DFT results

ωB97M-V/SMD//B3LYP-D4 predicts that the aqueous cleavage of the Si-N bond of Si(OH)3-NHSi(CH3)3 (a cluster model of SiCN) by F⁻ (3 further explicit waters, etchant at 1 mol/L, associative path) (remark: this method missed its lab check; in ωB97M-V/SMD it lies below a neighboring minimum, so is no barrier from that side) has a Gibbs energy of activation Δ‡G for TS1 measured from the isolated reactants (formation of the Si-F bond, 25 °C) of 40.3 kJ/mol.

PBEsol + defect scattering theory predicts that Pt at the Si position in WSi₂ (space group I4/mmm, tetragonal) (remark: not checked against measurements; only the initial slope, as a whole at.% may add far less; may not be converged with the cell's size) has an average residual resistivity per at.% over crystal directions, dilute limit of 144 μΩ cm per at.%.

r²SCAN with HSE06 band edges + a hydrogenic model with r²SCAN's band mass gives Cl at the O position in rutile GeO₂ (space group P4₂/mnm, tetragonal) (dopant-favourable growth limit, (Δμ_Cl, Δμ_O) = (-1.37, -2.73) eV with respect to the elements) (remark: not converged with the cell's size; not checked against measurements) a formation energy E_f of the defect with charge 0 for a Fermi level at the top of the valence band of 4.69 eV.

r²SCAN-D4/SMD//B3LYP-D4 predicts that the aqueous cleavage of the Si-O bond of Si(CH3)3-OSiH3 (a cluster model of a low-k organosilicate) by HF2⁻ (3 further explicit waters, etchant at 1 mol/L, an alternative to the lowest path found, direct path with no adduct) (remark: this method missed its lab check) has a free energy of activation ΔG_act (25 °C, max. rise from reactants or any prior minimum) of 90.0 kJ/mol.

transition-state theory on HSE06-D3(BJ)//r²SCAN+rVV10 with a ωB97M-V cluster correction gives the reaction GeH4(g) → GeH3* + H* (dissociative adsorption) at two bonded surface atoms (bare Si and bare Si) on otherwise hydrogen-terminated Si(110) surface (1.25 nm² surface cell) (remark: r2SCAN+rVV10 missed its lab check on barriers) a log10(rate/s⁻¹) per free site from the gas at 1 Torr, 400 °C of 1.3, a log10(rate/s⁻¹) per free site from the gas at 1 Torr, 600 °C of 1.7, a log10(rate/s⁻¹) per free site from the gas at 1 Torr, 800 °C of 2.0, a log10(rate/s⁻¹) per free site from the gas at 1 Torr, 1000 °C of 2.2, a log10(k/s⁻¹) from the adsorbed state at 400 °C of 8.2 and a log10(k/s⁻¹) from the adsorbed state at 600 °C of 9.1.

r²SCAN on HSE06 geometries gives O at the N position in cubic BN (charge 0, spin 1/2, about Td symmetry, nucleus: N with 4 B at 1.56 to 1.57 Å, 3.88 Å from the atom with the most spin, mean of 12 alike) (remark: this charge is never the stable one; may not be the lowest state of this charge; not fully relaxed; the cell is far too small for this state) a quadrupolar coupling constant C_Q for nitrogen-14 of 0.05 MHz and a net unpaired spin inside the atomic Voronoi polyhedron of 0.004 electrons.

PBE0-D3(BJ)/SMD//B3LYP-D4 gives hydrolytic cleavage of the silicon–oxygen bond of the SiO₂ model compound SiF₃-OSiH₃ facilitated by aqueous HF (1 M etchant, 3 more waters treated explicitly, associative channel) (remark: this method missed its lab check) a ΔG(TS4) vs. separated reactants (Si–O cleavage, 25 °C) of 45.7 kJ/mol and a ΔG of the product complex vs. separated reactants (25 °C) of 26.8 kJ/mol.

ωB97X-D3(BJ) gives the gas-phase protolysis MoOCl4 + (CH3)2NNH2 → MoO(CH3N(CH3)NH)Cl3 + HCl a ΔS of reaction at 1 bar and 298 K of -39.2 J/(mol K) and a ΔZPE of reaction of -7.3 kJ/mol.

r²SCAN predicts that the Σ5 (210)[001] symmetric tilt CSL boundary in L1₂ Al₃Sc with Al substituted by Si (most favorable segregation site, 1 solute per 1.12 nm²) has a smallest Si-Al spacing around the Si solute of 2.54 angstrom, a smallest Si-Sc spacing around the Si solute of 2.83 angstrom and a V_Vor(Si solute) of 16.3 Å^3.

LDA predicts that ZrO₂ (polar orthorhombic Pca2₁) doped with Y on 6.25% of the cation sublattice and charge-balanced by vacancies on 1.56% of O sites ((001) layer under equibiaxial strain of 0%, one Zr₃₀Y₂O₆₃ special quasi-random cell, domain-wall-free switching through Pbcm with oxygen displaced across the cation layers) (remark: the same calculation in r2SCAN+rVV10 missed its lab check; real films switch at far lower fields) has an E_c,int from the path's maximum slope, forward direction of 16.3 MV/cm and an intrinsic coercive field from max. dE/dP along the path, backward switching of 15.3 MV/cm.

ωB97M-V//ωB97X-D3(BJ) predicts that the gas-phase ion-pair formation e⁻ + ZnEt(CF3) → ZnEt⁺ + CF3⁻ + e⁻ (remark: not checked against measurements) has a 0 K thermochemical threshold energy of 8.38 eV.

optB88-vdW//rev-vdW-DF2 predicts that SiC adspecies on the Si termination of tetragonal MoSi₂(112) (remark: the same calculation in rev-vdW-DF2 missed its lab check; the surface itself rearranges) has an E_f [CH₄(g)/SiH₄(g)/H₂(g) reference] of 1.38 eV.

CCSD(T)//ωB97X-D3(BJ) gives dissociative electron attachment to gas-phase GaF₂I yielding F⁻ and GaFI (remark: not checked against measurements) a 0 K thermochemical threshold energy of 1.85 eV.

r²SCAN + transition-state theory with a kT/h prefactor predicts that a regular Al-O bond near the interface of Al2O3 on Ga-terminated GaAs(001) (1.2 Å into the amorphous Al2O3 from interface 1, the upper cation-terminated (001) face of GaAs against Al2O3, total charge 0, reaction: Al-O + H2O → Al-OH + H-O) (remark: one path at one site in one model; not checked against measurements) has a log10 of the zero-point-energy-corrected forward reaction frequency in Hz (s⁻¹) at 125 °C of 1.8 and a log10 of the zero-point-energy-corrected forward reaction frequency in Hz (s⁻¹) at 400 °C of 6.5.

HSE06 gives Sn on Mg's site in MgO (space group Fm-3m) (in its lowest form at each charge) (remark: not checked against measurements) a one third of the trace of the isotropic elastic dipole tensor, Tr(P)/3, in the +2 charge state with the Fermi energy at the valence-band edge (positive if the defect expands the lattice) of 8.7 eV.

r²SCAN+rVV10 gives a free-standing (001) film of 6 cation layers cut from tetragonal (P42/nmc) ZrO2 (indexed on a 3.6 × 3.6 × 5.2 Å cell, with 2 NH3 taken up on each face per 26 Å² cell) (remark: not checked against measurements) a polymorph energy of the bulk from which the slab was cut, measured from the monoclinic (P21/c) bulk of 60.9 meV per cation.

HSE06 gives the Cr interstitial in tausonite (SrTiO₃) (remark: a lower state may be missing; a charge may not be stable; this method missed its lab check on levels) a zero-phonon energy for electron capture at a centre of charge +3 of 1.70 eV, a reorganisation energy λ for electron capture by a centre of charge +3 of 2.28 eV, a mean phonon energy of the q → q − 1 electron-capture transition with q = +3 of 45 meV, a Huang–Rhys factor S (lower bound, electron capture, q = +3) of 51.1 and a classical energy barrier to non-radiative electron capture by the defect in charge state +3 of 0.04 eV.

RPBE//r²SCAN+rVV10 predicts that the reaction AlH* + F* + H2(g) → AlH2* + HF(g) at the added Al atom (originally bonded to 5 F) on α-AlF₃(01-12) plus one AlF₃ unit (1.92 nm² surface cell) (remark: not checked against measurements; a state may be metastable) has a ligand-uptake reaction energy of 1.87 eV.

PBEsol gives a 3-atom Ta cluster on α-cristobalite SiO₂(101) at 4.9 F nm⁻² (lowest-lying isomer found, unreacted with the support) (remark: the same calculation in r2SCAN+rVV10 missed its lab check; rests on an intact structure that is metastable against reacting with the surface; the flat form isn't level) a cluster binding energy per atom vs. separated adatoms on the surface (positive = bound) of 4.53 eV, a ΔE per atom relative to bulk metal of 4.30 eV and a per-atom atomisation energy of the adsorbed cluster into gas-phase atoms, leaving the clean slab of 4.63 eV.

rev-vdW-DF2 gives the surface reaction HF_ad → F_ad + H_ad on the Ni termination of δ-Ni₂Si(100) (unit cell with b < a < c) (remark: this method missed its lab check) a transition-state energy relative to the adsorbed reactant of 0.51 eV and a transition-state energy relative to the gas-phase reactant of 0.21 eV.

r²SCAN predicts that an O atom (bonded to 1 In, 1 Ga and 1 Zn; 2.93 Å from the defect) at interstitial H (charge -1; as H on metal; nearest metals Zn at 1.6 Å, Zn at 1.7 Å, In at 2.7 Å, In at 3.4 Å and Ga at 3.6 Å) in amorphous mixed oxide of indium, gallium and zinc in the atomic proportions 5:1:6 (remark: not checked against measurements; a learned potential made the glass; usually not the lowest form at this charge; includes a lasting rearrangement of the glass; without the cell's charged background, about 0.2 eV higher per unit of positive charge; with the core hole its sign may differ) has an O 1s BE shift (initial state only) vs. mean O BE of the defect-free film of -0.45 eV and an O 1s BE shift (initial state only, same atom, defective minus pristine) of -0.29 eV.

optB88-vdW//rev-vdW-DF2 predicts that CH3Cl adsorbed on Si-terminated TiSi(210) (axes b < c < a) (remark: the same calculation in rev-vdW-DF2 missed its lab check) has an adsorption energy E_ads (negative = bound) of -0.77 eV and an E_f [CH₄(g)/HCl(g)/H₂(g) reference] of 0.06 eV.

r²SCAN predicts that an O atom (bonded to 3 In; 2.93 Å from the defect) at interstitial H (charge -1; as a hydroxyl; nearest metals Zn at 2.6 Å, In at 2.6 Å, Zn at 3.0 Å, In at 3.0 Å and In at 3.2 Å) in amorphous mixed oxide of indium, gallium and zinc in the atomic proportions 5:1:3 (remark: such values missed their lab check; a learned potential made the glass; it may ionize in a larger cell; metals trap two of the electrons, and in HSE06 such forms are almost never as stable as charge +1; includes a lasting rearrangement of the glass) has a ¹⁷O quadrupolar coupling constant C_Q of 3.99 MHz and a quadrupole asymmetry parameter η of 0.35.

r²SCAN+rVV10 gives MoO2Cl2 adsorbed on a full inhibitor layer of acetic acid (bound by AcOH + OH* → C2H3O2* + H2O; 3.9 per nm²), less one molecule per cell, on a-Ta₂O₅ with an OH site density of 4.7 sites/nm² (1.27 nm² supercell) (remark: not checked against measurements; one patch of a glass that a learned potential made; the slab has a lower form) an adsorption energy of the intact molecule, negative when bound of -1.82 eV.

ωB97X-D3(BJ) predicts that the protolysis reaction Al(CH₃)₃(g) + (CH₃)₃CNH₂(g) → Al((CH₃)₃CNH)(CH₃)₂(g) + CH₄(g) has an interatomic distance R(Al-N) of the newly created bond in the first product of 1.78 angstrom, a MBO(Al–N) for the new bond in the first product of 1.21, a Hirshfeld atomic charge of aluminum in product 1 of 0.56 e, a H-C distance (new bond, second product) of 1.10 angstrom and a MBO(H–C) for the new bond in the second product of 1.00.

r²SCAN+SOC predicts that Zr₅AgSb₃ (space group P6₃/mcm, hexagonal) (geometry optimized at the r²SCAN level) has a ballistic conductance per unit area across the (0001) plane of 0.390 ×10¹⁵ S/m², a ballistic conductance per unit area across the (10-10) plane of 0.206 ×10¹⁵ S/m², a ballistic conductance per unit area across the (11-20) plane of 0.208 ×10¹⁵ S/m² and a ballistic conductance per unit area across the (10-11) plane of 0.344 ×10¹⁵ S/m².

a collision-limit estimate on PBE0-D3(BJ) gives the gas-phase reaction SiCl3(Me-amd) → SiCl2(Me-amd) + Cl (Me-amd: N,N'-dimethylacetamidinato) (remark: not checked against measurements) a log10 of an upper bound on the high-pressure rate constant in s⁻¹ at 200 °C of -30.6, a log10 of an upper bound on the high-pressure rate constant in s⁻¹ at 300 °C of -22.2 and a log10 of an upper bound on the high-pressure rate constant in s⁻¹ at 400 °C of -16.3.

RPBE predicts that O diffusion in bulk bcc Mo (remark: the same calculation in r2SCAN missed its lab check) has an energy of substitutional O relative to the lowest-energy O configuration there of 0.15 eV and a ΔE(O_i) relative to the most stable O state there of 0.00 eV.

HSE06 on r²SCAN geometries gives an H atom (neighbours In at 1.89 Å (which has 4 O), In at 1.98 Å (5 O); nearest O at 2.65 and 2.82 Å) at an O vacancy holding two H (charge 0; as two H on metals; the missing O was bonded to 2 In and 1 Zn; nearest metals In at 2.0 Å, In at 2.4 Å, Zn at 3.2 Å, Ga at 3.3 Å and Ga at 3.6 Å) in amorphous InGaZnO4 (remark: such values missed their lab check, which had only other elements; a learned potential made the glass) a ²H quadrupole coupling constant C_Q of 0.036 MHz and a quadrupole asymmetry parameter η of 0.76.

RPBE gives H₂S on the bare CoSi₂(111) surface, terminated by a complete Si-Co-Si trilayer (coverage 0.91 per nm², reacted: split into SH (on Co and Si) and H (on Co), 1 S-H bond opened) (remark: not checked against measurements; other products may be lower) an energy change on reactive adsorption of the gas-phase molecule (negative if exothermic) of -1.20 eV.

r²SCAN gives Co substituting for Ti at the (011) twin boundary in C54 TiSi2 (0.88 solute atoms per nm², with a the shortest axis and c the longest) (remark: the solute's site lies off the boundary plane) a closest Co-Si approach of 2.41 angstrom, a Bader partial charge on the Co solute of -0.21 e and a Δδ_n (normal expansion, relative to clean GB) of -0.02 angstrom.

r²SCAN predicts that wurtzite-type AlN with calcium substituted on 16.7% and zirconium on 16.7% of the cation sites ((0001) film, -1% biaxial strain, one Al₃₂Ca₈Zr₈N₄₈ SQS) (remark: not checked against measurements) has a cell length a of 3.277 angstrom and a c of 5.213 angstrom.